According to LAK on r2SCAN geometries, an O atom (bonded to 2 In, 1 Ga and 1 Zn; 2.55 Å from the defect) at interstitial H (charge -1; as H on metal; nearest metals Zn at 1.7 Å, In at 1.8 Å, Zn at 2.8 Å, In at 2.8 Å and Ga at 2.9 Å) in amorphous form of InGaZnO4 (remark: such values missed their lab check; a learned potential made the glass; usually not the lowest form at this charge) has a NQCC C_Q for ¹⁷O of -2.46 MHz.